DFT results

Task: estimate the ωB97M-V/C-PCM//B3LYP-D4 result for Y silicate Y-O scission by HF with H3O⁺ (aqueous, cluster model Y(OH)2(H2O)-OSi(OH)3) (3 extra explicit H2O, [preassociated etchant] = 1 M, via initial coordination of the entering group to the metal) (remark: this method missed its lab check; the change with temperature is unreliable; the metal has fewer neighbors than in many solids, so may react far more easily than its film; the metal may hold too few waters; ωB97M-V's barriers on metals are below measured ones; forms with a further bridge, which can be much lower, were left out).
Answer: base-10 logarithm of the per-bond Eyring rate in s⁻¹ at 80 °C and a pre-associated etchant concentration of 1 mol L⁻¹ 6.5

Q: What does r2SCAN give for an extra F atom in amorphous Ti35Si22N43 (mean over cells, at the most stable site) (remark: a most stable site has a host atom moved to another place, and a lower one may have been missed; a learned potential made the glass)?
A: The number of nearest neighbors of F is 2.7.